Simulation summary

Task: estimate the r2SCAN result for PuCuLaS4 in P-1, no. 2.
Answer: hole mass (at 4° from [01−1]) 3.4 m_e, hole mass (at 9° from the normal to the bc plane) 12 m_e and hole mass (at 10° from [011]) 18 m_e

Q: What does r2SCAN+U give for UCs3Br2Cl6 in C2/m, no. 12?
A: The hole mass (along a) is 26 m_e, the hole mass (along b) is 30 m_e and the hole mass (along c) is 35 m_e.

Q: What does r2SCAN+rVV10 give for CsNa2SbCl6 in R3?
A: The hole mass (in the ab plane) is 15 m_e and the hole mass (along c) is 32 m_e.

Q: What does r2SCAN give for BaTeO4 in P21/c?
A: The hole mass (normal to the bc plane) is 2.0 m_e, the hole mass (along b) is 3.2 m_e and the hole mass (along c) is 4.6 m_e.

Q: What does r2SCAN give for RbYSi2O6 in C2/c?
A: The hole mass (along c) is 3.9 m_e, the hole mass (along b) is 9.3 m_e and the hole mass (normal to the bc plane) is 15 m_e.

Task: estimate the r2SCAN+U result for Cr2Ga2Bi2O9 in Pbam, no. 55.
Answer: hole mass (along b) 1.5 m_e and hole mass (along a) 5.5 m_e

Task: estimate the r2SCAN+U+rVV10 result for Fe2LiNaCl8 in I-4m2, no. 119.
Answer: hole mass (in the ab plane) 6.4 m_e and hole mass (along c) 4.2 m_e

Measurements on In2Te3 (α, F-43m) find a hole mass of 1.23 m_e and a hole mass of 1.23 m_e (334 K, Hall effect).
Q: What does r2SCAN+rVV10 give for In2Te3 in I41md, no. 109?
A: The hole mass (in the ab plane) is 0.57 m_e and the hole mass (along c) is 1.6 m_e.